| crystal | space group | system | functional | remark | result |
|---|---|---|---|---|---|
| triclinic Hf<sub>5</sub>Ga<sub>2</sub>C<sub>3</sub> | P-1, #2 | - | PBEsol | - | average DOS within approximately ±0.4 eV of the Fermi level 0.276 states/eV per atom |
| rhombohedral Sc<sub>4</sub>Ru<sub>2</sub>GaSn | R-3m, #166 | - | optB86b-vdW | - | average DOS within approximately ±0.4 eV of the Fermi level 0.528 states/eV per atom |
| hexagonal HfRhSn | P-62c, #190 | neutral Rh vacancy defect (VRh) (10-fold site), 36 atoms/cell | AM05 | - | average DOS within approximately ±0.4 eV of the Fermi level 0.389 states/eV per atom |
| tetragonal IrRh<sub>2</sub>Zn | I4/mmm, #139 | Pt-for-Ir substitution (PtIr), 1 of 8 replaced | r2SCAN | - | average DOS within approximately ±0.4 eV of the Fermi level 0.740 states/eV per atom |
| tetragonal HfTaTe | P4/nmm, #129 | - | LDA | doubtful | average DOS within approximately ±0.4 eV of the Fermi level 0.667 states/eV per atom |
| tetragonal Nb<sub>4</sub>Pt<sub>5</sub> | I4/mmm, #139 | - | r2SCAN | - | average DOS within approximately ±0.4 eV of the Fermi level 0.896 states/eV per atom |
| tetragonal YTi<sub>2</sub>Pd<sub>9</sub> | P4/mmm, #123 | - | r²SCAN+SOC | - | average DOS within approximately ±0.4 eV of the Fermi level 0.273 states/eV per atom |
| orthorhombic La<sub>5</sub>Ir<sub>2</sub>Sn | Fmmm, #69 | Bi-for-Sn substitution (BiSn), 1 of 4 replaced | r²SCAN+SOC | - | average DOS within approximately ±0.4 eV of the Fermi level 0.881 states/eV per atom |
| Ti2WNi | Fm-3m | neutral Ti-on-Ni antisite, 32-atom cell | PBEsol | - | average DOS within approximately ±0.4 eV of the Fermi level 0.759 states/eV per atom |
| K2NbSnO6 | Fm-3m | neutral Nb-on-Sn antisite, 40-atom cell | r²SCAN+rVV10 | - | average DOS within approximately ±0.4 eV of the Fermi level 0.412 states/eV per atom |
| cubic CrMnFeGa | F-43m, #216 | neutral interstitial H (H<sub>i</sub>), 32 atoms/cell | HSE12s | - | average DOS within approximately ±0.4 eV of the Fermi level 0.463 states/eV per atom |
| hexagonal CrNi<sub>5</sub> | P-62m, #189 | Pd-for-Ni substitution (PdNi) (next to 3 Cr and 9 Ni), 1 of 30 replaced | r2SCAN | - | average DOS within approximately ±0.4 eV of the Fermi level 1.199 states/eV per atom; spin polarization P close to the Fermi level -21.14 %; net spin magnetisation per cell 33.55 Bohr magnetons; largest local magnetic moment (spin contribution) 2.509 Bohr magnetons |
| AuIn2 | Fm-3m | Hg substituting for In, 1 in 16 | HSE12 | - | average DOS within approximately ±0.4 eV of the Fermi level 0.268 states/eV per atom |
| TaSn3S8 | P2/m | Cl substituting for S (site 1 of 4), 1 in 16 | r2SCAN | - | average DOS within approximately ±0.4 eV of the Fermi level 0.287 states/eV per atom |
| ZrTiN | Pmmn | Hf substituting for Zr, 12.5% Hf | rev-vdW-DF2 | - | average DOS within approximately ±0.4 eV of the Fermi level 0.706 states/eV per atom |
| cubic ZrIr<sub>2</sub>Zn | Fm-3m, #225 | neutral Zn-on-Ir antisite (ZnIr), 32 atoms/cell | r²SCAN+SOC | - | average DOS within approximately ±0.4 eV of the Fermi level 0.226 states/eV per atom |